InGaZnO4 (amorphous, surface OH: 6.9 nm⁻²), band of the O-H stretch of weakly hydrogen-bonded OH bonded to two Zn (one mode per cell) at the reacting site before the step O-HfCl3* + H2O → O-HfCl2(OH)* + HCl (earlier: HfCl4 binds at O-H and loses Cl as HCl), cell area 1.2 nm² by r²SCAN+rVV10 (remark: such values missed their lab check in r2SCAN+rVV10; one small patch, and a learned potential made the glass; other bonds also changed, which the equation doesn't show) → harmonic frequency ω 3728 1/cm, harmonic frequency ω of the deuterated analog (D for H) 2714 1/cm